Task: estimate the r2SCAN+rVV10 result for a surface Al atom (bonded to 7 Al, and to Cl and Ta of the adsorbate; 0.3 Å above the adsorbate-free surface's top heavy atom) beside the adsorbed product of the step TaCl5 → TaCl4* + Cl* on pristine Al(111) (coverage 0.91 per nm²) (remark: the product may have lower forms).
Answer: smallest bonded Al–Al distance 2.80 Å, Al-Al bond length (max) 3.01 Å, surface–adsorbate Al–Cl bond length 2.37 Å and surface–adsorbate Al–Ta bond length 3.01 Å